Simulation summary

| Crystal | Symmetry | Case | Method | Remark | Ballistic conductance (Fermi level shifted by -0.2 eV) [G₀] | Ballistic conductance (Fermi level shifted by -0.1 eV) [G₀] | Ballistic conductance (Fermi level shifted by +0.1 eV) [G₀] | Ballistic conductance (Fermi level shifted by +0.2 eV) [G₀] |
|---|---|---|---|---|---|---|---|---|
| CoSi2 | Fm-3m | free-standing 1.32 nm diameter [110] nanowire, 41 atoms per repeat, as Co14Si27, 300 K, current along the wire | PBEsol on rescaled r²SCAN geometries | not checked against measurements; functionals differ widely on its moments; its moments gain little, and may vanish with more k-points | 11.2 | 10.5 | 10.5 | 10.9 |
| niobium arsenide | I4<sub>1</sub>md | free-standing [100] NW (diameter 1.02 nm), 16 atoms per unit cell, composition Nb<sub>8</sub>As<sub>8</sub>, T = 300 K, transport along the wire axis | PBEsol on rescaled r²SCAN geometries | not checked against measurements; partly reconstructed from the ideal cut; very sensitive to the Fermi level | 4.25 | 3.22 | 2.45 | 3.17 |